First-principles data

1. Cl5 Cu1 Rb2 (I4mm): r²SCAN+rVV10 total magnetic moment per atom 0.00 μB per atom
2. Ba2 Ga1 O6 W1 (R-3m): r²SCAN+U total magnetic moment per atom 0.10 μB per atom
3. Sr2PaS4 (Pbam): r²SCAN+rVV10 total magnetic moment per atom 0.00 μB per atom
4. Bi1 Ce1 Li2 S4 (P2/m): DFT (r2SCAN) total magnetic moment per atom 0.12 μB per atom
5. N1 O3 Ti4 (Pm-3m): DFT (r2SCAN) total magnetic moment per atom 0.03 μB per atom
6. Co2 Rh1 S4 (C2/m): DFT (r2SCAN) total magnetic moment per atom 0.00 μB per atom
7. B1 Cu1 La1 O5 Ra1 (P4bm): r²SCAN+U total magnetic moment per atom 0.00 μB per atom
8. AgTiMoO6 (P1): DFT (r2SCAN) total magnetic moment per atom 0.00 μB per atom
9. Fe1 Mn1 Ru1 V1 (F-43m): DFT (r2SCAN) total magnetic moment per atom 0.00 μB per atom
10. ordered Hf0.8Ti0.2N (I4/m): DFT (r2SCAN) total magnetic moment per atom 0.04 μB per atom
11. Br7 H18 N6 Ru2 Zn1 (P2_1/m): r²SCAN+rVV10 total magnetic moment per atom 0.03 μB per atom
12. Cu2 Hg1 O4 (I4_1/amd): DFT (r2SCAN) total magnetic moment per atom 0.00 μB per atom
13. Co1 Cu1 La1 Si2 (I-4m2): DFT (r2SCAN) total magnetic moment per atom 0.33 μB per atom
14. Cu1 Ni1 O7 P2 (P-1): r²SCAN+U total magnetic moment per atom 0.00 μB per atom
15. Pd4 Yb3 (R-3): DFT (r2SCAN) total magnetic moment per atom 0.17 μB per atom
16. Rh2Pt9Ag (P4/mmm): DFT (r2SCAN) total magnetic moment per atom 0.00 μB per atom
17. Ag2 Ba4 Ga1 (R-3m): DFT (r2SCAN) total magnetic moment per atom 0.05 μB per atom
18. Fe3B7O13I boracite (F-43c): r²SCAN+U total magnetic moment per atom 0.00 μB per atom
19. Cr2 Mg1 Se6 Sn1 (R3): DFT (r2SCAN) total magnetic moment per atom 0.60 μB per atom
20. Na1 Np1 O6 Ta1 (P-31c): DFT (r2SCAN) total magnetic moment per atom 0.11 μB per atom
21. Ni2 P2 Zr1 (P-3m1): DFT (r2SCAN) total magnetic moment per atom 0.00 μB per atom
22. Pd1 Sc2 Si2 (C2/m): DFT (r2SCAN) total magnetic moment per atom 0.11 μB per atom
23. C7H11ClCuN2O (P-1): r²SCAN+rVV10 total magnetic moment per atom 0.00 μB per atom
24. BaSr2Np3N8 (R3m): DFT (r2SCAN) total magnetic moment per atom 0.07 μB per atom